First-principles data

YPd2Au [P4/mmm], spin-orbit: if heavy by the Boltzmann equation for a metal (on r²SCAN's electron-phonon coupling, with PBEsol's spin-orbit correction) -> phonon-limited resistivity at 300 K 11.29 μΩ cm, phonon-limited resistivity at 300 K along the best direction in r2SCAN, with any correction for spin-orbit coupling 8.27 μΩ cm, ratio of the highest to the lowest resistivity by direction in r2SCAN, with any correction for spin-orbit coupling 1.67, mean free path of electrons at 300 K in r2SCAN, with any correction for spin-orbit coupling 48.0 nm, Drude lifetime of the electrons at 300 K in r2SCAN, with any correction for spin-orbit coupling 44.3 fs, resistivity at 300 K of a square wire 8 nm wide in r2SCAN, with any correction for spin-orbit coupling 27.7 μΩ cm